Computed values

Task: estimate the LDA result for Cu2NiIn in P4/mmm.
Answer: density of states N(E) averaged over approximately E_F ± 0.2 eV 0.463 states/eV per atom and average v_F 6.144 10⁵ m/s

Task: estimate the PBEsol result for YAsTe in P4/nmm.
Answer: density of states N(E) averaged over approximately E_F ± 0.2 eV 0.351 states/eV per atom

Task: estimate the r2SCAN result for HfAg in Pmma.
Answer: density of states N(E) averaged over approximately E_F ± 0.2 eV 0.909 states/eV per atom and average v_F 3.697 10⁵ m/s

Task: estimate the LDA result for MgYPd4 in F-43m.
Answer: density of states N(E) averaged over approximately E_F ± 0.2 eV 0.400 states/eV per atom

Task: estimate the PBEsol result for copper monoxide (CuO) in P42/mmc (+1.2% uniaxial strain along [001]).
Answer: density of states N(E) averaged over approximately E_F ± 0.2 eV 0.553 states/eV per atom, average v_F 3.019 10⁵ m/s, orientationally averaged unscreened plasma frequency 3.688 eV, intraband plasma frequency ω_p (E ∥ ab) 3.076 eV, free-carrier plasma energy in the c direction 4.678 eV and directionally averaged resistivity–mean free path product 11.86 10⁻¹⁶ Ω m²

Task: estimate the vdW-DF result for argentic oxide (AgO) in P42/mmc.
Answer: density of states N(E) averaged over approximately E_F ± 0.2 eV 0.478 states/eV per atom and average v_F 3.355 10⁵ m/s

Q: What does r2SCAN give for AgB in P-3m1 (on the lattice of PtB)?
A: The density of states N(E) averaged over approximately E_F ± 0.2 eV is 0.356 states/eV per atom, the average v_F is 7.282 10⁵ m/s, the orientationally averaged unscreened plasma frequency is 7.345 eV, the intraband plasma frequency ω_p (E ∥ ab) is 7.391 eV, the free-carrier plasma energy in the c direction is 7.252 eV and the directionally averaged resistivity–mean free path product is 8.146 10⁻¹⁶ Ω m².

Task: estimate the SCAN result for IrNiCuAl in F-43m (on the lattice of IrPtCuAl).
Answer: density of states N(E) averaged over approximately E_F ± 0.2 eV 0.427 states/eV per atom, average v_F 5.078 10⁵ m/s, near-E_F spin polarization -22.22 % and highest spin moment of any atom 0.236 μ_B

Q: What does PBEsol give for YNb2B6 in P6/mmm?
A: The density of states N(E) averaged over approximately E_F ± 0.2 eV is 0.226 states/eV per atom, the Voigt–Reuss–Hill shear modulus is 211.8 GPa, the Young's modulus (Voigt–Reuss–Hill average) is 497.5 GPa, the second-order elastic constant C11 is 555.2 GPa, the second-order elastic constant C12 is 73.60 GPa and the second-order elastic constant C13 is 158.7 GPa.

Q: What does HSE06 give for GaAg3 in Pm-3m?
A: The density of states N(E) averaged over approximately E_F ± 0.2 eV is 0.281 states/eV per atom.

Q: What does r²SCAN+D3(BJ) give for niobium(II) oxide (NbO) in Pm-3m (+3% biaxial strain in the (110) plane, other dimensions held)?
A: The density of states N(E) averaged over approximately E_F ± 0.2 eV is 0.361 states/eV per atom, the strain energy per atom is 40.13 meV/atom and the mean in-plane stress σ_∥ (positive = tensile) is 16.21 GPa.

Task: estimate the TPSS result for Ti2Si in P-62m.
Answer: density of states N(E) averaged over approximately E_F ± 0.2 eV 0.560 states/eV per atom